Computed values

| compound | space group | theory | result |
|---|---|---|---|
| LuNbO4 | P2/c | r2SCAN | G_Hill 71.77 GPa; Hill-averaged Young's modulus 188.9 GPa; Poisson's ratio ν_H in the Hill approximation 0.316; longitudinal wave velocity of the polycrystalline aggregate 5.858 km/s; shear sound speed (polycrystalline) 3.040 km/s |
| Ba2KO6Br | Fm-3m, cubic | MACE-MPA-0 (machine-learned potential) | G_Hill 36.25 GPa; Hill-averaged Young's modulus 93.15 GPa; C11 152.3 GPa; C12 32.16 GPa; C44 25.52 GPa; Poisson's ratio ν_H in the Hill approximation 0.285 |
| AlFe3Ti2 | P4/mmm, tetragonal | PET-OMat-S (machine-learned potential) | G_Hill 94.78 GPa; Hill-averaged Young's modulus 239.8 GPa; C11 316.7 GPa; C12 94.88 GPa; C13 94.38 GPa; C33 331.6 GPa |
| NbScSnBaO6 | R3m, rhombohedral | SevenNet-0 (machine-learned potential) | G_Hill 38.72 GPa; Hill-averaged Young's modulus 104.2 GPa; Poisson's ratio ν_H in the Hill approximation 0.345; longitudinal wave velocity of the polycrystalline aggregate 5.408 km/s; shear sound speed (polycrystalline) 2.628 km/s; θ_D^el 360.4 K |
| Hg4Cd2S3Se3 | Cm, monoclinic | Stillinger-Weber (force field) | G_Hill 25.64 GPa; Hill-averaged Young's modulus 67.14 GPa; Poisson's ratio ν_H in the Hill approximation 0.309; longitudinal wave velocity of the polycrystalline aggregate 3.612 km/s; shear sound speed (polycrystalline) 1.899 km/s; θ_D^el 212.1 K |
| Cu2ZnTiS2Se2 | Fmm2 | PET-MAD-S 1.6 (machine-learned potential) | G_Hill 19.88 GPa; Hill-averaged Young's modulus 54.78 GPa; Poisson's ratio ν_H in the Hill approximation 0.378; longitudinal wave velocity of the polycrystalline aggregate 4.625 km/s; shear sound speed (polycrystalline) 2.050 km/s; θ_D^el 252.6 K |
| SnPbTe2 | P4/mmm, tetragonal | LDA | G_Hill 31.08 GPa; Hill-averaged Young's modulus 77.26 GPa; C11 89.93 GPa; C12 56.33 GPa; C13 3.52 GPa; C33 144.4 GPa |
| InZnAgSe3 | Cm, monoclinic | MACE-MPA-0+D3(BJ) (machine-learned potential) | G_Hill 13.03 GPa; Hill-averaged Young's modulus 36.10 GPa; Poisson's ratio ν_H in the Hill approximation 0.386; longitudinal wave velocity of the polycrystalline aggregate 3.540 km/s; shear sound speed (polycrystalline) 1.527 km/s; θ_D^el 173.3 K |
| PtMnSi2 | P2_1, monoclinic | MACE-MPA-0 (machine-learned potential) | G_Hill 42.77 GPa; Hill-averaged Young's modulus 108.3 GPa; Poisson's ratio ν_H in the Hill approximation 0.267; longitudinal wave velocity of the polycrystalline aggregate 3.703 km/s; shear sound speed (polycrystalline) 2.089 km/s; θ_D^el 294.5 K |
| AlPS2Se2 | P1, triclinic | PET-OMat-S (machine-learned potential) | G_Hill 12.30 GPa; Hill-averaged Young's modulus 30.05 GPa; Poisson's ratio ν_H in the Hill approximation 0.222; longitudinal wave velocity of the polycrystalline aggregate 3.388 km/s; shear sound speed (polycrystalline) 2.026 km/s; θ_D^el 225.7 K |
| Sn2LaKO6 | P4/mmm, tetragonal | MACE-MPA-0 (machine-learned potential) | G_Hill 81.99 GPa; Hill-averaged Young's modulus 207.5 GPa; C11 268.7 GPa; C12 74.10 GPa; C13 90.98 GPa; C33 279.8 GPa |
| InZnSr6 | Cmmm, orthorhombic | SevenNet-l3i5 (machine-learned potential) | G_Hill 10.72 GPa; Hill-averaged Young's modulus 27.17 GPa; Poisson's ratio ν_H in the Hill approximation 0.268; longitudinal wave velocity of the polycrystalline aggregate 3.207 km/s; shear sound speed (polycrystalline) 1.806 km/s; θ_D^el 168.7 K |